| Compound | Symmetry | System | Theory | Remark | Result |
|---|---|---|---|---|---|
| WMoS2Se2 | P-3m1 | -0.5% uniaxial strain along [1-100] | PBE+D3(BJ) | - | harmonic mean of the directional hole effective masses 1.057 m₀; strain energy 0.329 meV atom⁻¹; uniaxial tensile stress (negative in compression) -1.045 GPa |
| ordered Nb0.5Ta0.5Al5 | R-3, No. 148 | - | TPSS | - | N(E) within ~0.4 eV of E_F 0.306 states/eV per atom |
| SrEuRu4Al6 | P6/mmm | - | MACE-MPA-0 (machine-learned potential) | without LO-TO splitting | highest optical phonon frequency at Γ 325 cm-1 |
| Ag2CuAl | C2/c, No. 15 | - | TPSS | doubtful: it includes the strain energy of another functional's geometry | ΔE relative to the Cm ordered structure (100% unlike pairs) 4.932 meV atom⁻¹ |